| Crystal | Symmetry | Case | Method | Remark | Result |
|---|---|---|---|---|---|
| WSi2 | I4/mmm | free-standing 0.78 nm thick (001) film, 6 atomic layers, both faces Si-terminated and cut 1.29 Å above the next W layer | PBEsol on rescaled r²SCAN geometries | this method missed its lab check on elements' work functions | work function Φ 4.54 eV |
| gaseous Co(SiCl3)(CO)3 | - | name: tricarbonyl(trichlorosilyl)cobalt | ωB97X-D3(BJ) | - | widest C–Co–Si angle 161 degrees |
| amorphous indium gallium zinc oxide with an atomic ratio of In:Ga:Zn = 1:1:4 | - | O atom (bonded to 1 In, 1 Ga and 1 Zn at 1.80 to 2.10 Å), quenched, defect-free, sample ID 3 | HSE06 on r²SCAN geometries | such values missed their lab check; a learned potential made the glass | ¹⁷O NMR quadrupolar coupling parameter C_Q 5.33 MHz |
| amorphous indium gallium zinc oxide with an atomic ratio of In:Ga:Zn = 2:3:1 | - | O atom (bonded to 1 In, 2 Ga and 1 Zn; 2.72 Å from the defect) at an O vacancy holding one H (charge -1; as H on metal; the missing O was bonded to 1 In and 2 Ga; nearest metals Ga at 1.6 Å, Ga at 2.2 Å, In at 2.5 Å, Ga at 2.7 Å and Ga at 3.5 Å) | HSE06 on r²SCAN geometries | such values missed their lab check; a learned potential made the glass; it may ionize in a larger cell; metals trap two of the electrons, and in HSE06 such forms are almost never as stable as charge +1 | ¹⁷O NMR quadrupolar coupling parameter C_Q 3.95 MHz |
| Zn impurity at the Σ7 (21-30)[0001] symmetric tilt grain boundary in hexagonal close-packed Ru | - | one segregated atom for every 0.61 nm² of boundary | RPBE | only its sign in r2SCAN was checked against measurements; the host has moments that may be an artifact | solute-induced change in the work of separation per solute atom in the Rice-Wang model, lowest-energy site on either fracture surface (negative = embrittling) -0.97 eV |
| amorphous Ga2O3 (a-Ga2O3) | - | O atom (bonded to 3 Ga; 3.24 Å from the defect) at interstitial H (charge -1; as H on metal; nearest metals Ga at 1.6 Å, Ga at 2.3 Å, Ga at 2.6 Å, Ga at 2.7 Å and Ga at 3.1 Å) | r2SCAN | such values missed their lab check; a learned potential made the glass; usually not the lowest form at this charge; includes a lasting rearrangement of the glass | ¹⁷O NMR quadrupolar coupling parameter C_Q 6.53 MHz; EFG tensor asymmetry 0.10 |
| 4H-SiC | P63mc | Fe incorporated on the Si sublattice, 4H, Si h-site, charge state 0, defect density 1e20 cm-3, 300 K, BTE-RTA | r²SCAN + T-matrix and Boltzmann transport | this method missed its lab check | frequency below which phonons contribute 50% of κ_L 3.4 THz; MFP below which phonons contribute 50% of the lattice thermal conductivity 1200 nm |
| bare m-ZrO2(-111) surface | - | C atom (in C4F4; bonded to 2 C, and to Zr of the surface) of reacted hexafluorobutadiene (split into C4F4 (on O and Zr) and 2 × F (on Zr)), adsorbed at a surface density of 0.75 × 10¹⁴ per cm² | r²SCAN ΔSCF on r²SCAN+rVV10 geometries | not checked against measurements; other products may be lower | initial-state part of the C 1s shift (relative to C bonded to 2 C and F in gaseous C4F6) -2.69 eV |
| Si(100)-(2×1):Cl with one Cl per dimer atom | - | reaction Cl* + SiH3Cl → H* + SiH2Cl2, A = 1.18 nm² per cell | r²SCAN+rVV10 | - | bond distance of the new H-Si bond in the final state 1.49 angstrom |
| gas-phase reaction YCl3(NHMe2) → YCl3 + HNMe2 | - | - | a collision-limit estimate on PBE0-D3(BJ) | not checked against measurements | log10 k_∞ (s⁻¹), upper bound, 200 °C 0.5; log10 k_∞ (s⁻¹), upper bound, 300 °C 3.6; log10 k_∞ (s⁻¹), upper bound, 400 °C 5.7 |
| a-HfO2 slab with 6.7 surface OH per nm² | - | reaction OH* + aniline → NHPh* + H2O, A = 1.19 nm², P = 10 Pa | transition-state theory on optB88-vdW//r²SCAN+rVV10 | r2SCAN+rVV10 missed its lab check on sticking probabilities; one patch of a glass that a learned potential made | activation energy for reaction out of the adsorbed state from the Arrhenius equation at 250 °C 0.96 eV; log10 of the forward rate constant from the adsorbed state (s⁻¹) at 250 °C 4.0; base-10 logarithm of the reverse rate coefficient in s⁻¹ at 250 °C 12.9; log10 γ (γ = reaction probability per collision) at 250 °C -4.1 |
| Ge | Fd-3m | vacant Ge site at the 1/2⟨110⟩{001} Lomer edge dislocation, Burgers vector 1/2⟨110⟩, line along ⟨110⟩, glide plane (001), core structure: 5/7 ring, one defect per 16.1 Å of line | HSE06 on r²SCAN geometries | the same calculation in r2SCAN missed its lab check in Si; an electronic state is unsure; the crystal between the cell's cores is strongly sheared | segregation energy to the dislocation for charge state 0, sign chosen so that positive means attraction 1.49 eV; segregation energy to the dislocation for charge state -2, sign chosen so that positive means attraction 1.64 eV |
| wurtzite Ga0.75Sc0.25N with Y on 4.17% of the cation sites | - | stress-free, one quasi-random Ga34Sc12Y2N48 cell, single domain | r²SCAN+rVV10 | - | clamped-ion term e33^(0) -0.86 C m⁻²; internal-strain term of e33 2.57 C m⁻²; unrelaxed-ion elastic constant C33 367 GPa |
| the second transition state in the aqueous oxidation of the Si-Ge bond of Si(SiH3)2(OH)-GeH3 (a cluster model of SiGe) by HO2⁻ | - | 3 further explicit waters, etchant at 1 mol/L, multistep oxidation; at this point: Ge-O forms, Si-Ge breaks, O-O breaks and H transfer | ωB97M-V/SMD//B3LYP-D4 | - | bond order (Wiberg) of the Si–Ge linkage to the departing fragment 0.55; intrinsic atomic orbital partial charge on the central silicon atom 0.84 e; partial charge on the leaving germanium from intrinsic atomic orbital analysis 0.03 e |
| Si(CH3)2(CHCH2)* → Si(CH3)(CHCH2)* + CH3* on Cu(111) | - | - | RPBE//rev-vdW-DF2 | not checked against measurements | surface reaction energy ΔE, each adsorbate in its own cell 1.08 eV |
| Kr–Lu pair (neutral atoms, isolated) | - | lowest electronic state found, interaction energy divided by the bare nuclear Coulomb repulsion | scalar-relativistic r²SCAN | not checked against measurements | screening function χ at an internuclear separation of 0.35 Å 0.0833; screening function χ at an internuclear separation of 0.4 Å 0.0648; screening function χ at an internuclear separation of 0.45 Å 0.0513; screening function χ at an internuclear separation of 0.5 Å 0.0411; screening function χ at an internuclear separation of 0.6 Å 0.0259; screening function χ at an internuclear separation of 0.7 Å 0.0169 |
| amorphous SiO2 with 4.1 OH per nm², carrying the product of O-H* + RuCp2 → O-Ru(C5H5)* + CpH | - | reaction Ru(C5H5)* + H2 → RuH* + CpH, 1.45 nm² cell | r²SCAN+rVV10 | a structure isn't fully relaxed; one patch of a glass that a learned potential made; the precursor's own reaction is doubtful; the slab has a lower form | q_Bader of the reacting Ru atom at the transition state 0.91 e |
| bixbyite In2O3 | - | Cu incorporated on the In sublattice, In position of site symmetry S6, defect charge +2, electron-phonon scattering not included | PBEsol (partly with r²SCAN force constants) + T-matrix and Boltzmann transport | the same calculation in r2SCAN missed its lab check on dopants that give free carriers; the defect's scattering is probably a little low; sensitive to a small gap between the defect's levels | κ_L at 300 K with 1 × 10¹⁷ defects/cm³ 12.8 W/(m·K); κ_L at 300 K with 1 × 10¹⁸ defects/cm³ 12.8 W/(m·K); phonon contribution to the thermal conductivity at 300 K with 1 × 10¹⁹ defects per cm³ 12.6 W/(m·K); lattice thermal conductivity at 300 K for a defect concentration of 1 × 10²⁰ cm⁻³ 11.5 W/(m·K); lattice thermal conductivity at 300 K for a defect concentration of 1 × 10²¹ cm⁻³ 7.46 W/(m·K) |
| 1st TS for Si-O cleavage with HF2⁻(aq) as the etching species and the SiF3-OSi(OH)F2 cluster standing in for SiO2 | - | 3 further explicit waters, etchant at 1 mol/L, associative path; at this point: Si-F forms and 2 H transfers | B3LYP-D4/C-PCM | - | Si(central)–O(leaving) bond length 1.592 angstrom; imaginary-mode frequency ν_i (magnitude) 122 1/cm; d(Si–F) of the forming bond 2.506 angstrom; bond angle between the attacking and departing groups 79 degrees |
| zinc-blende BP | F-43m | C on B's site, charge +1, no free-carrier scattering, 1e20 defects/cm³ | PBEsol (partly with r²SCAN force constants) + T-matrix and Boltzmann transport | the same calculation in r2SCAN missed its lab check on dopants that give free carriers | defect contribution to the mean phonon scattering rate at 1.5 THz 0.0013 ns⁻¹; defect contribution to the mean phonon scattering rate at 2 THz 0.0043 ns⁻¹; defect contribution to the mean phonon scattering rate at 3 THz 0.025 ns⁻¹; defect contribution to the mean phonon scattering rate at 4 THz 0.095 ns⁻¹; defect contribution to the mean phonon scattering rate at 6 THz 0.98 ns⁻¹; defect contribution to the mean phonon scattering rate at 8 THz 4.9 ns⁻¹ |
| wurtzite GaN with Ca on 16.7% of the cation sites and Ti on 16.7% of the cation sites | - | (0001) film at -2% biaxial strain, one quasi-random Ga32Ca8Ti8N48 cell, single domain | LDA | the same calculation in r2SCAN+rVV10 missed its lab check | clamped-film piezoelectric coefficient d33,f along the film normal 3.00 pm/V |
| gaseous CoI(CO) | - | name: carbonyliodocobalt | PBE0-D3(BJ)//ωB97X-D3(BJ) | not checked against measurements; probably a little low, as the bonds to iodine come out too short | EA_v 1.45 eV; negative-ion vertical detachment energy 1.94 eV |
| B1 MgO | - | C in an interstitial position, defect conc. 1E20/cm³, zero charge, 2 unpaired e⁻ | HSE06 (partly with r²SCAN force constants) + T-matrix and Boltzmann transport | the same calculation in r2SCAN missed its lab check; leaves out scattering by the defect's spin or reorientation | lattice thermal conductivity (T = 300 K, boundary mean free path Λ_b = 20 nm) 15.4 W/(m·K); lattice thermal conductivity (T = 300 K, boundary mean free path Λ_b = 100 nm) 23.5 W/(m·K); lattice thermal conductivity (T = 300 K, boundary mean free path Λ_b = 1000 nm) 31.6 W/(m·K) |
| amorphous indium gallium zinc oxide with an atomic ratio of In:Ga:Zn = 5:1:3 | - | In atom (bonded to 5 O; 2.94 Å from the defect) at interstitial H (charge +1; as a hydroxyl; nearest metals In at 2.5 Å, In at 2.7 Å, Zn at 2.8 Å, In at 2.9 Å and In at 3.0 Å) | r2SCAN | such values missed their lab check, which had only other elements; a learned potential made the glass | C_Q (e²qQ/h) of ¹¹⁵In -162 MHz; EFG tensor asymmetry 0.58 |